{"formula": "glassy Ta2O5", "case": "one He atom, at one cell's bottleneck, in a ring of 6 Ta and 6 O atoms, centred 1.73 Å from the nearest atom of the undisturbed glass, closest contact He to O 2.09 Å", "xc": "r2SCAN+rVV10", "remark": "a learned potential made the glass", "length of the diffusive jump over the energy barrier [Å]": 3.8, "net displacement of the most displaced host atom in the barrier-crossing event [Å]": 0.2, "energy barrier for that single jump from its higher-energy side at coarser settings [eV]": 0.14, "Em of that single hop from its lower-energy site (coarser settings) [eV]": 0.73}